When MnTi2O6 (space group P42/mnm) is calculated with HSE06 hybrid DFT, the Young's modulus calculated with HSE06 is 331 GPa, the shear modulus calculated with the HSE06 hybrid functional is 130 GPa, the bulk modulus K at the HSE06 level is 246 GPa and the E/ρ is 72.0 GPa cm³/g.
When Co2ZrSe3 (space group P21/m) is calculated with r²SCAN+rVV10, the ΔEf is -0.82 eV atom⁻¹.
We ran r²SCAN+rVV10 on ReTe2Cl12 (space group P-1) and found that its ΔEf is -0.85 eV atom⁻¹.
When Mn2VO6 (space group P21/c) is calculated with r²SCAN+U, the ΔEf is -2.06 eV atom⁻¹.